Crystal  Space group  System  Functional  Remark  Result
MeSO3H adsorbed on amorphous SiO2 with 4.1 Si-CH3 per nm²  -  coverage 0.69 per nm², intact  RPBE-D3//r2SCAN+rVV10  not checked against measurements; one small patch, and a learned potential made the glass  adsorption energy (negative if bound) -0.72 eV
gas-phase dissociative ionization e⁻ + BF3(py) → BF2(py) + F⁺ + 2 e⁻  -  py: pyridine  B2GP-PLYP-D3(BJ)//ωB97X-D3(BJ)  not checked against measurements  reaction threshold energy from thermochemistry at 0 K 23.24 eV
aluminum arsenide (AlAs)  -  V_Al, defect charge -3, conc. 1E20 cm-3, temp. 300 K, relaxation-time approx., w/o free-carrier scattering  PBEsol (partly with r2SCAN force constants) + T-matrix and Boltzmann transport  the same calculation in r2SCAN missed its lab check on dopants that give free carriers; the defect's scattering is probably a little low; the change in the bonds probably reaches beyond the atoms calculated; a lower structure may have been missed; this charge state may not be the stable one  cut-off frequency below which phonon modes account for 50% of the lattice heat conduction 1.3 THz; cutoff phonon mean free path for 50% accumulation of κ_lat 340 nm
unsupported 5-cation-layer HfO2 (111) slab cleaved from the cubic Fm-3m phase  -  4 H2O(ads) per side per cell, cell area 44 Å²  one-shot HSE06 on r2SCAN+rVV10 orbitals and geometries  not checked against measurements; the film left that phase as it relaxed, and what it became depends on the search  slab energy in excess of the bulk crystal and free H2O at 0 K, divided by the total area of both surfaces -0.587 J m⁻²; relative energy (references: bulk monoclinic P21/c and free H2O, 0 K) 76.9 meV per cation
gaseous TeEtF  -  name: ethylfluorotellurium  binary-encounter-Bethe (BEB) theory on Hartree-Fock orbitals with an ωB97M-V threshold  not checked against measurements  maximum total electron-impact ionization cross section 10.9 Å²; electron impact energy at maximum σ_ion 72 eV
ZnInGaO4  R3m  Al on Zn's site, ordered model, charge +1  r²SCAN  -  minimum principal value of the onsite force-constant tensor Φii of the aluminum atom 19.1 eV/Å²; on-site IFC of Al (intermediate axis) 24.1 eV/Å²; largest eigenvalue of the on-site force-constant matrix of Al 24.1 eV/Å²
scandium monosilicide (ScSi)  Cmcm  Si_Sc-V_Sc pair  PBEsol + transition-state theory with r2SCAN vibrations  the same calculation in r2SCAN missed its lab check on diffusion in compounds; its lowest form is 2 × Sc vacancy plus Si interstitial; a lower path may exist  log10 of the defect diffusion coefficient along the a axis in cm²/s at 300 °C -18.1
Si(100)-(2×1), with one Cl on each dimer atom  -  etch step (*Si)GeCl3 + Cl(g) → *Si• + GeCl4(g) (Cl• breaking the last Ge-Si back bond, from the Ge side; once the site has reacted with 2 Cl2; Ge in place of the reacting Si atom), 1.18 nm² cell  RPBE//r2SCAN+rVV10  not checked against measurements; includes the strain of a crowded layer; its electronic state is in doubt  E_des(product) -0.21 eV
uncovered (111) face of rhodium  -  C atom (bonded to O and 2 C, and to Rh of the surface; C-O 1.40 Å, C-C 1.44 to 1.51 Å, C-surface Rh 2.08 Å) of intact adsorbed hexafluoroacetylacetone (enol), 1.01 nm⁻² coverage  r2SCAN ΔSCF on r2SCAN+rVV10 geometries  not checked against measurements  core-level C 1s binding-energy shift (relative to C bonded to O and 2 C in gaseous Hhfac, 1.31, 1.36 and 1.52 Å from its heavy neighbours, after adding the adsorbate-free surface's work function) -3.25 eV; initial-state part of the C 1s shift (relative to C bonded to O and 2 C in gaseous Hhfac, 1.31, 1.36 and 1.52 Å from its heavy neighbours, after adding the adsorbate-free surface's work function) -0.31 eV; final-state (screening) part of the C 1s shift (relative to C bonded to O and 2 C in gaseous Hhfac, 1.31, 1.36 and 1.52 Å from its heavy neighbours, after adding the adsorbate-free surface's work function) -2.94 eV
surface reaction HCHO_ads → HCO_ads + H_ads on single-crystal W(110)  -  -  rev-vdW-DF2  this method missed its lab check  activation energy from the adsorbed reactant 0.33 eV; energy of the activated complex relative to the reactant in the gas phase -2.14 eV
AlN(0001) with 3/4 ML NH2 and 1/4 ML NH3 on the top-layer Al atoms  -  reaction RuCpEt(CO)2 → Ru(C5H5)Et(CO)* + CO (RuCpEt(CO)2 = dicarbonyl(cyclopentadienyl)(ethyl)ruthenium), 10 Pa gas pressure, 1.00 nm² cell  transition-state theory on r2SCAN+rVV10  not checked against measurements; the polar slab has an unscreened field  Arrhenius-form activation energy for release of the gaseous product from the surface at 250 °C 0.10 eV; log10 of the pre-exponential factor for product desorption in s⁻¹ at 250 °C 13.5; log10 k in s⁻¹ for the product desorption step at 250 °C 12.6
the gas-phase dissociative ionization e⁻ + RuH(CO)3 → Ru(CO)3⁺ + H + 2 e⁻  -  -  B2GP-PLYP-D3(BJ)//ωB97X-D3(BJ)  not checked against measurements  reaction threshold energy from thermochemistry at 0 K 10.11 eV
polar orthorhombic (Pca21) Hf0.5Zr0.5O2 with Lu on 12.5% of the cation sites and Nb on 12.5% of the cation sites  -  stress-free, one quasi-random Hf12Zr12Lu4Nb4O64 cell, single domain, axis 1 the long one and 3 along the polarization as counted from fluorite  r²SCAN  not checked against measurements  piezoelectric charge coefficient (d33) -1.8 pm/V; piezoelectric charge coefficient (d31) -6.5 pm/V; piezoelectric charge coefficient (d32) -2.5 pm/V; piezoelectric charge coefficient (d15) -4.9 pm/V; piezoelectric charge coefficient (d24) 8.8 pm/V; substrate-clamped piezoelectric response d33,f along c -4.15 pm/V
cadmium telluride (CdTe)  F-43m  O replacing Te at a full screw dislocation, Burgers vector 1/2⟨110⟩, line along ⟨110⟩, core structure: shuffle set, in the middle of a six-membered ring, one defect per 18.5 Å of line  r²SCAN  -  nearest-neighbor distance of O in bulk, q = 0 2.28 Å; q_Löwdin(O), bulk, defect charge 0 -1.21 e; defect-induced volume change upon relaxation in the bulk, charge 0 -53.8 Å^3
isolated neutral C–Na diatomic system  -  ΔE = E_pair − ΣE_atom, lowest electronic state identified  scalar-relativistic Hartree-Fock  not checked against measurements  interaction energy ΔE_int at 0.3 Å 742.8 eV; interaction energy ΔE_int at 0.35 Å 526.8 eV; interaction energy ΔE_int at 0.4 Å 377.5 eV; interaction energy ΔE_int at 0.45 Å 273.7 eV; interaction energy ΔE_int at 0.5 Å 201.0 eV; interaction energy ΔE_int at 0.6 Å 112.8 eV
perovskite CaHfO3  -  (110) film at +2% biaxial strain, space group Pnma, pseudocubic axes a ≤ b  PBEsol  not checked against measurements  a-axis length 3.968 Å; lattice parameter b 3.968 Å; unit-cell edge length c 4.054 Å; V per formula unit 63.75 Å^3; mean bridging-anion bond angle between neighbouring octahedra 146.2 deg; maximum angular distortion of the unit cell from 90° 2.5 deg
β-Si3N4(0001) covered with NH2 (6.0 nm⁻²) and NH (6.0 nm⁻²)  -  band of the rock of CH3 bonded to N (mixed with the antisymmetric deformation of CH3 bonded to N; the highest in wavenumber of 4 such; one mode per cell) at the reacting site after the step N-H* + SiMe2(NMe2)2 → N-SiMe2(NMe2)* + HNMe2, cell covering 1.5 square nanometres  rev-vdW-DF2  not checked against measurements; the product may have lower forms  infrared intensity I⊥ (per cell, field perpendicular to the surface plane) 9.8 km/mol
amorphous In-Ga-Zn oxide (In:Ga:Zn = 1:3:6)  -  O atom (bonded to 1 Ga and 2 Zn; 1.71 Å from the defect) at interstitial H (charge +1; as a hydroxyl; nearest metals Zn at 2.4 Å, Ga at 2.4 Å, Ga at 2.5 Å, Ga at 2.5 Å and Zn at 2.6 Å)  r²SCAN  such values missed their lab check; a learned potential made the glass; includes a lasting rearrangement of the glass  NQCC C_Q for ¹⁷O 5.00 MHz; quadrupolar asymmetry 0.44
uncovered (0001) face of ruthenium  -  Cl atom (bonded to Nb) of intact adsorbed NbCl5, 0.99 nm⁻² coverage  RPBE ΔSCF on r2SCAN+rVV10 geometries  its lab check passed, but had no case like this; a charge-transfer final state, so the main line may lie higher  Fermi-referenced Cl 2p3/2 XPS binding energy calibrated to a single measured peak 197.51 eV
an O vacancy near the interface of HfO2/SiO2 on Si(001)  -  1.6 Å into the amorphous HfO2 from interface 2, the first interface of SiO2 with HfO2, at a site bonded to 3 Hf  TASK  one site in one model; shallow levels aren't counted; the defect moves or rebonds away from this site; a lower structure may be missing  single stable charge state over the full range of EF in the Si gap 2 e
gaseous Ru(N2)⁻  -  doublet, anion of: (dinitrogen)ruthenium  ωB97X-D3(BJ)  -  distance from central Ru to ligand N 1.808 Å
reaction TiCp(NH)Cl2* → TiCpCl2* + NH* on N/Ti-terminated TiN(100)  -  -  rev-vdW-DF2  this method missed its lab check; a lower path, on which other bonds change too, may exist; a much lower path may exist  activation energy from the adsorbed reactant 1.84 eV
gas-phase reaction SiH3Me → SiH2Me + H  -  -  a collision-limit estimate on ωB97M(2)//PBE0-D3(BJ)  not checked against measurements  log10(k∞,max/s⁻¹) at 200 °C -25.7; log10(k∞,max/s⁻¹) at 300 °C -18.2; log10(k∞,max/s⁻¹) at 400 °C -12.9
AlN (wurtzite), La content 8.33% of cation sites  -  (0001) thin film under -1% biaxial strain, one quasirandom Al44La4N48 supercell  r2SCAN+rVV10  -  V/N_cation 21.91 Å^3; lattice parameter ratio c/a 1.622; average internal parameter u 0.3799; σ∥ (mean in-plane stress, tensile positive) -4.2 GPa